Simulation summary

## LaCu2Sn2 in P4/nmm, tetragonal, r2SCAN-relaxed structure
r2SCAN + Boltzmann transport with a constant mean free path results
remark: this method missed its lab check
effective carrier density derived from the magnitude of the averaged Hall coefficient at 295 K: 1.70 ×10²² cm⁻³
Hall mobility μ_H at 295 K per nanometer of mean free path: 2.11 cm²/Vs

## KCu4As2 in R-3m, rhombohedral, r2SCAN-relaxed structure
PBEsol + Boltzmann transport with a constant mean free path results
remark: the same calculation in r2SCAN missed its lab check; the mean Hall coefficient's sign depends on the scattering that is assumed; so anisotropic that a polycrystal's value can lie far from the mean; numerically unsure, as it hardly conducts in one direction
effective carrier density derived from the magnitude of the averaged Hall coefficient at 295 K: 0.499 ×10²² cm⁻³

## Zr5Sb3P in P6_3/mcm, hexagonal, r2SCAN-relaxed structure
PBEsol + Boltzmann transport with a constant mean free path results
remark: the same calculation in r2SCAN missed its lab check
effective carrier density derived from the magnitude of the averaged Hall coefficient at 295 K: 0.950 ×10²² cm⁻³
Hall mobility μ_H at 295 K per nanometer of mean free path: 3.44 cm²/Vs

## YZn3 in Pnma, r2SCAN structure, axes b < a < c
r2SCAN + SOC + Boltzmann transport with a constant mean free path results
remark: the same calculation in r2SCAN missed its lab check
effective carrier density derived from the magnitude of the averaged Hall coefficient at 295 K: 1.89 ×10²² cm⁻³
Hall mobility μ_H at 295 K per nanometer of mean free path: 1.88 cm²/Vs

## ZrP in Fm-3m, cubic, r2SCAN-relaxed structure
HSE06 + Boltzmann transport with a constant mean free path results
remark: the same calculation in r2SCAN missed its lab check
effective carrier density derived from the magnitude of the averaged Hall coefficient at 295 K: 3.36 ×10²² cm⁻³
Hall mobility μ_H at 295 K per nanometer of mean free path: 1.95 cm²/Vs

## Li2BaMg2Ge2 in R-3m, rhombohedral, r2SCAN-relaxed structure
LAK + Boltzmann transport with a constant mean free path results
remark: the same calculation in r2SCAN missed its lab check; its Fermi surface is small, so slight doping could change this greatly
effective carrier density derived from the magnitude of the averaged Hall coefficient at 295 K: 0.0529 ×10²² cm⁻³
Hall mobility μ_H at 295 K per nanometer of mean free path: 2.07 cm²/Vs

## La2Au in Pnma, orthorhombic, r2SCAN-optimized geometry with lattice parameters b < a < c
LAK + Boltzmann transport with a constant mean free path results
remark: the same calculation in r2SCAN missed its lab check; so anisotropic that a polycrystal's value can lie far from the mean
effective carrier density derived from the magnitude of the averaged Hall coefficient at 295 K: 2.61 ×10²² cm⁻³
Hall mobility μ_H at 295 K per nanometer of mean free path: 1.15 cm²/Vs

## ZrMoSi in Pnma, r2SCAN structure, axes b < a < c
r2SCAN + SOC + Boltzmann transport with a constant mean free path results
remark: the same calculation in r2SCAN missed its lab check
effective carrier density derived from the magnitude of the averaged Hall coefficient at 295 K: 7.52 ×10²² cm⁻³
Hall mobility μ_H at 295 K per nanometer of mean free path: 0.372 cm²/Vs

## WC-type ZrTe, r2SCAN-relaxed structure
PBEsol + Boltzmann transport with a constant mean free path results
remark: the same calculation in r2SCAN missed its lab check; its Fermi surface is small, so slight doping could change this greatly
effective carrier density derived from the magnitude of the averaged Hall coefficient at 295 K: 0.0422 ×10²² cm⁻³
Hall mobility μ_H at 295 K per nanometer of mean free path: 8.85 cm²/Vs

## NbPSe in Immm, orthorhombic, r2SCAN-relaxed structure, a < b < c
r2SCAN + Boltzmann transport with a constant mean free path results
remark: this method missed its lab check; so anisotropic that a polycrystal's value can lie far from the mean
effective carrier density derived from the magnitude of the averaged Hall coefficient at 295 K: 1.44 ×10²² cm⁻³
Hall mobility μ_H at 295 K per nanometer of mean free path: 1.79 cm²/Vs

## Li2AgSn in Fm-3m, cubic, r2SCAN-relaxed structure
r2SCAN + SOC + Boltzmann transport with a constant mean free path results
remark: the same calculation in r2SCAN missed its lab check; the lattice has imaginary phonons at 295 K in one or more functionals
effective carrier density derived from the magnitude of the averaged Hall coefficient at 295 K: 8.53 ×10²² cm⁻³
Hall mobility μ_H at 295 K per nanometer of mean free path: 0.687 cm²/Vs

## Mo2N in I4_1/amd, tetragonal, r2SCAN-relaxed structure
r2SCAN + SOC + Boltzmann transport with a constant mean free path results
remark: the same calculation in r2SCAN missed its lab check; the lattice has imaginary phonons at 295 K in one or more functionals
effective carrier density derived from the magnitude of the averaged Hall coefficient at 295 K: 3.94 ×10²² cm⁻³
Hall mobility μ_H at 295 K per nanometer of mean free path: 1.92 cm²/Vs